MnSO$_{3}$ (R-3, rhombohedral)
functional: r²SCAN+U
largest atomic magnetic moment: 4.26 μB
magnetization: 0.00 T
energy of the lowest non-ferromagnetic order relative to the ferromagnetic state: -12 meV per magnetic atom

Si3H2 (Pmna)
functional: PBE
ρ$_{calc}$: 1.53 g/cc
energy relative to the most stable decomposition products: 16 meV atom⁻¹
E$_{coh}$: 3.63 eV atom⁻¹